Simulation summary

compound	system	theory	remark	NQCC C_Q for ¹⁷O [MHz]
non-crystalline InGaZnO₄	O atom (bonded to 2 In, 1 Ga and 1 Zn; 3.99 Å from the defect) at interstitial H (charge -1; as a hydroxyl; nearest metals Zn at 2.2 Å, Ga at 2.2 Å, Ga at 2.6 Å, Zn at 2.8 Å and In at 3.1 Å)	LAK on r2SCAN geometries	such values missed their lab check; a learned potential made the glass; metals trap two of the electrons, and in HSE06 such forms are almost never as stable as charge +1; includes a lasting rearrangement of the glass	3.23